monoclinic zirconium(IV) oxide (space group P2_1/c, no. 14), chlorine–gallium defect pair (ClO–GaZr), charge -1, spin 1/2, on the O site with 3 Zr at a mean 2.09 Å, about C1 symmetry, nucleus: Zr with 7 O at 2.03 to 2.32 Å, 3.97 Å from the atom with the most spin by HSE (remark: hardly checked against measurements for such a metal; this charge is never the stable one; much of the isotropic part may be the PAW potential's error; the isotropic part is numerically unsure by about 3 MHz; the orbital term is left out, and may be large; the isotropic part lacks core polarization) => ⁹¹Zr isotropic hyperfine coupling constant 5.28 MHz
HfZrO4 (space group Pc), C on O's site next to N on O's site, polar orthorhombic phase, Hf and Zr in alternate (001) planes, charge 0, spin 1/2, on the O site with 2 Hf and 2 Zr at a mean 2.19 Å and the O site with 2 Hf and 2 Zr at a mean 2.19 Å, about C1 symmetry, nucleus: Zr with 6 O at 2.01 to 2.77 Å, 1 N at 2.17 Å and 1 C at 2.20 Å, 2.2 Å from the atom with the most spin by r²SCAN on HSE06 geometries (remark: the isotropic part is numerically unsure by about 3 MHz; the isotropic part lacks core polarization; in a test radical the isotropic part was over 25% off the all-electron value) => ⁹¹Zr isotropic hyperfine coupling constant 9.82 MHz